DFT results

α-mercurous molybdate (space group C2/c, no. 15), uniaxial [001] strain of +0.8% by rev-vdW-DF2 → mean electron effective mass 0.56 m_e
Ca2MgH4P2O10 (space group P-1), +2% biaxial strain in the (001) plane by RPBE+D3 → mean electron effective mass 0.48 m_e
cubic lithium bismuthide (space group Fm3̄m, no. 225), uniaxial [111] strain of -1.5% by PBE+D3(BJ) → mean electron effective mass 0.34 m_e
ordered Sn₀.₂₅Ge₀.₅Si₀.₂₅O₂ (space group Imm2, no. 44) by DFT (PBEsol) → mean electron effective mass 0.25 m_e
ordered W₀.₇₅Mo₀.₂₅Se₂ (space group Pmm2, no. 25), uniaxial [010] strain of +3.6% by GFN1-xTB (tight binding) → mean electron effective mass 0.75 m_e
ordered ScAl₀.₅Ga₀.₅O₃ (space group Cm, no. 8), (010) plane strained biaxially by +1.2% by rSCAN → mean electron effective mass 0.59 m_e
ordered Sn₀.₂₅Ge₀.₂₅Si₀.₅O₂ (space group Pmmm, no. 47), uniaxial [010] strain of +0.5% by DFT (PBEsol) → mean electron effective mass 0.29 m_e
Ge3Si11 (space group Imm2), -1.5% uniaxial strain along [100] by r2SCAN meta-GGA (remark: doubtful) → mean electron effective mass 0.27 m_e
Y₂Ga₃N₅ (space group I4/mmm, no. 139) by rSCAN → mean electron effective mass 0.29 m_e
ordered Sn₀.₁₂₅Si₀.₈₇₅C (space group R3m, no. 160) by DFT (PBEsol) → mean electron effective mass 0.46 m_e
SrIn2TiO6 (space group R32) by LAK → mean electron effective mass 1.28 m_e
yttrium tantalate (space group P4̄m2, no. 115) by DFT-LDA (remark: doubtful) → mean electron effective mass 0.63 m_e
AlTaO4 (space group I41md), +1.5% biaxial strain in the (001) plane by DFT (PBE) → mean electron effective mass 1.15 m_e
wurtzite magnesia, pressurized to 6 GPa by SCAN → mean electron effective mass 0.38 m_e
HfSn₃O₈ (space group Pmmm, no. 47) by r2SCAN meta-GGA → mean electron effective mass 0.22 m_e
Y₃AlO₆ (space group Cm, no. 8) by DFT (PBE) → mean electron effective mass 0.45 m_e
Al₃PAs₂ (space group P3m1, no. 156) by WC → mean electron effective mass 0.31 m_e
Sr2HfTiO6 (space group Amm2) by BLYP+U (remark: doubtful) → mean electron effective mass 1.82 m_e
PbCdTe2 (space group P3m1) by vdW-DF-cx → mean electron effective mass 0.31 m_e
MgSnS2, sheet, +4% uniaxial strain along a shortest lattice vector, other dimensions held by r2SCAN meta-GGA → mean electron effective mass 0.31 m_e
cinnabar-type mercuric telluride by GLLB-SC → mean electron effective mass 0.42 m_e; vs measured: HgTe (zincblende, F-43m): electron mass 0.028 m_e
monoclinic LiYO₂ (space group P2₁/c, no. 14) by vdW-DF-cx → mean electron effective mass 0.47 m_e
ordered W₀.₇₅Mo₀.₂₅SSe (space group Pm, no. 6), uniaxial [010] strain of +0.75% by r²SCAN+rVV10 (remark: doubtful) → mean electron effective mass 0.64 m_e
MgCdSn2O6 (space group R3), -1% biaxial strain in the (0001) plane by DFT (PBE) → mean electron effective mass 0.22 m_e
LaBiAl₂O₆ (space group R32, no. 155) by LAK → mean electron effective mass 0.36 m_e
ordered In₀.₂₅Al₀.₇₅P₀.₅As₀.₅ (space group Pmm2, no. 25) by PBEsol+D3 → mean electron effective mass 0.32 m_e
BaCu₂O₂ (space group I4₁/amd, no. 141), ε_biax = -4.5% in the (100) plane, all other strains zero by DFT (PBE) → mean electron effective mass 0.32 m_e
ordered MgSn₀.₅Si₀.₅N₂ (space group I4̄, no. 82), ε_biax = -3% in the (001) plane, all other strains zero by vdW-DF-cx → mean electron effective mass 0.29 m_e
WMo3S8 (space group P-6m2) by LAK → mean electron effective mass 0.65 m_e
titanium orthosilicate (space group P2, no. 3), +4.5% [100]/[001] shear strain by r2SCAN meta-GGA (remark: doubtful) → mean electron effective mass 5.25 m_e
PbSrHf₂O₆ (space group Amm2, no. 38) by DFT-LDA (remark: doubtful) → mean electron effective mass 0.91 m_e
Mg₄HfN₄ (space group P4̄3m, no. 215) by revPBE → mean electron effective mass 0.38 m_e